First-principles data

With PBEsol on HSE06 geometries, we obtain for N on C's site next to Si on C's site in 4H-SiC in P63mc (4H polytype, charge 0, spin 1/2, on the hexagonal site of C and the quasi-cubic site of C, about Cs symmetry, nucleus: C with 4 Si at 1.88 to 1.89 Å, 5.26 Å from the atom with the most spin) (remark: this charge is never the stable one) a ¹³C isotropic hyperfine parameter a<sub>iso</sub> of 21.5 MHz, an anisotropic ¹³C HFC A<sub>aniso</sub> (A∥ = A<sub>iso</sub> + 2A_aniso) of 0.12 MHz and a net unpaired spin inside the atomic Voronoi polyhedron of 0.005 electrons. Calculations on a substitutional iridium impurity (Ir<sub>C</sub>) in carbon (C) in Fd-3m (charge 0, spin 1/2, about C3v symmetry, nucleus: C with 3 C at 1.49 to 1.52 Å and 1 Ir at 1.84 Å, 1.84 Å from the atom with the most spin, mean of 3 alike) with PBEsol on HSE06 geometries yield a ¹³C isotropic hyperfine parameter a<sub>iso</sub> of 0.03 MHz, an anisotropic ¹³C HFC A<sub>aniso</sub> (A∥ = A<sub>iso</sub> + 2A_aniso) of 3.30 MHz and a net unpaired spin inside the atomic Voronoi polyhedron of 0.037 electrons.